DFT results

1. NaPaF6 (P42/m): r²SCAN volume 19.8 Å³ per atom
2. CsAu(SeO4)2 (No. 12): r²SCAN energy of formation -0.80 eV per atom
3. BaGa2Ge2 (No. 164): r²SCAN volume 24.9 Å³ per atom
4. Ba2Mn3As4 (Ibam): r²SCAN density 5.55 g/cm³, energy above competing phases 102 meV/atom, cohesive energy 3.69 eV/atom, states at Fermi level 0.28 per eV per atom